amorphous Si$_{3}$N$_{4}$ film surface with NH$_{2}$ and NH site densities of 4.3 and 4.3 nm⁻², respectively, reaction N-H* + EtI → N-C2H5* + HI (EtI = iodoethane), 1.16 nm² surface unit cell by ωB97M-V//r2SCAN+rVV10 (remark: not checked against measurements; its edge-sharing tetrahedra may be unusually reactive; one patch of a glass that a learned potential made; the slab has a lower form) -> reaction energy (from the separated reactants to the separated products) 0.18 eV
reaction MoH2Cp2* → MoH2(cyclo[CCHCHCHCH])(Cp)* + H* on Si-terminated Mo3Si(110) by r2SCAN+rVV10//rev-vdW-DF2 (remark: this method puts whole depositions too far uphill) -> reaction energy (each species adsorbed separately) -1.18 eV
the reaction CCHC* → CHC* + C* on Ru(10-15) by r2SCAN+rVV10//rev-vdW-DF2 (remark: not checked against measurements) -> reaction energy (each species adsorbed separately) -0.82 eV
reaction Si3H8* + Br* → SiH3SiH2SiH2* + HBr* on Si-terminated C54-TiSi2(111) precovered with 8.8 Br per nm², 1.36 nm² surface supercell by RPBE//rev-vdW-DF2 (remark: not checked against measurements; the surface itself rearranges; the layer rearranges into a lower form than its reference; it may split as it lands; an adsorbed state may be short-lived; the layer rearranges into a higher form than its reference, and a lower one may exist; the layer has a lower arrangement that the search missed; the search may have missed a lower arrangement of the layer; may include a further rebuilding of the surface; the layer is metastable) -> reaction energy (each species adsorbed separately) 0.98 eV